First-principles data

With DFT-PBEsol, we obtain for CdSn3Se4 [Pm-3m] a heat of formation of -0.44 eV atom⁻¹.
With PBEsol+D3(BJ), we obtain for RbLi₂P [R3̄m] a heat of formation of -0.57 eV atom⁻¹.
With DFT-r2SCAN, we obtain for Li₄HfPtO₆ [C2] a heat of formation of -2.23 eV atom⁻¹.
Calculations on TiV5Sn2 [P-4m2] with r2SCAN+SOC (remark: doubtful: it includes the strain energy of another functional's geometry) yield a heat of formation of -0.12 eV atom⁻¹.
With r2SCAN+SOC, we obtain for Hf₂VMo₂ [R3̄m] a heat of formation of 0.07 eV atom⁻¹.
With DFT-r2SCAN, we obtain for MgHg3Te4 [P-43m] a heat of formation of -0.40 eV atom⁻¹.
With DFT-HSE06, we obtain for CaRhF₆ [R3̄] (remark: doubtful: it relaxed to a cell whose proportions differ from the given one's by over 8%) a heat of formation of -2.60 eV atom⁻¹.
With LDA+SOC, we obtain for BaCdPH [P6₃mc] (remark: doubtful: it includes the strain energy of another functional's geometry) a heat of formation of -0.69 eV atom⁻¹.
With DFT-PBEsol, we obtain for Y4SiGeS2 [I-4m2] a heat of formation of -1.55 eV atom⁻¹.
With PET-OMat-S (machine-learned potential), we obtain for Ba₃Hf₂S₇ [I4/mmm] a heat of formation of -1.89 eV atom⁻¹.
With PET-OMat-S (machine-learned potential), we obtain for Sc2AlP [Cmcm] a heat of formation of -0.92 eV atom⁻¹.
With DFT-PBEsol, we obtain for NaGeAs [P3m1] a heat of formation of -0.25 eV atom⁻¹.
With r2SCAN+D3(BJ)+SOC, we obtain for KPtF₆ [R3̄] a heat of formation of -1.97 eV atom⁻¹.
Calculations on CaCu₂O₄ [I4₁/a] with DFT-PBEsol yield a heat of formation of -1.37 eV atom⁻¹.
With DFT-r2SCAN, we obtain for MoWC2 [P-1] a heat of formation of 0.28 eV atom⁻¹.
Calculations on LaCl₂I [R3̄m] with vdW-DF-cx yield a heat of formation of -2.32 eV atom⁻¹.